Formula	Space group	Case	Method	Remark	Result
GaAlSb2	P-4m2	Co_Ga	r²SCAN+rVV10 with HSE06 band edges	-	acceptor ionization energy (0/−) 0.09 eV; trap depth Ec − Et (0/−) 1.01 eV
K2Mg2Si2O7	P-31m	(0001) surface, ending in half a plane of K2O over Si	r2SCAN	-	ESS − EV (filled surface states) 1.31 eV; half the trace of the surface stress tensor (tensile positive) 0.4 N/m
Cu2ZnSnSe2S2	Fmm2	(100) surface, ending in ZnSnSe2 over Cu2S2, from the bulk band edges	r2SCAN	-	IP 5.35 eV
baddeleyite-type HfO2	-	(In_Hf–F_i) defect complex	HSE06	In_Hf–F_i can rearrange into a lower defect; F_i can rearrange into a lower defect	binding energy Eb (energy released on pairing) for EF = Ev + Eg/2 -0.06 eV; binding energy Eb (energy released on pairing) for n-type limit, EF = Ec -0.06 eV
BaGaF5	P2_12_12_1	self-trapped hole polaron	r2SCAN	-	self-trapping energy 1.90 eV; Et − Ev 4.77 eV; strain energy of the distorted lattice 2.87 eV
Cs2O2	Immm	F_O	r²SCAN+rVV10 with HSE06 band edges	further charges may be stable	emission bandwidth at 300 K for electron capture by a center of charge 0 0.52 eV
Ba2CaUO6	C2/m	Vac_O, 8j site at (0.04, 0.26, 0.31)	r²SCAN with HSE06 band edges	further charges may be stable	trap level Et − Ev (2+/+) 2.35 eV; trap depth Ec − Et (2+/+) 1.76 eV
C8H4O4Zn	P2_1/c	-	HSE06	-	calculated electronic band gap of a single layer 4.87 eV
oP10-CrB4	-	Al as a dilute alloying solute	r2SCAN	it replaces Cr; with a chemical potential of -1.36 eV for the replaced atom	solution energy relative to the elemental solute 1.98 eV
Ge5Te4S(010) slab	Imm2	terminated by GeS over Ge, from the bulk band edges	HSE06	-	IP 4.26 eV
zinc-blende InP	F-43m	S on P's site next to a vacancy of In	HSE06	S_P–v_In(+1) can rearrange into a lower defect; S_P–v_In can rearrange into a lower defect	trap level Et − Ev (+/0) 0.08 eV; donor ionization energy (+/0) 1.27 eV
orthorhombic Ba2In2O5	-	-	r2SCAN	-	In–O nearest-neighbor distance 2.04 Å; Ba–O nearest-neighbor distance 2.65 Å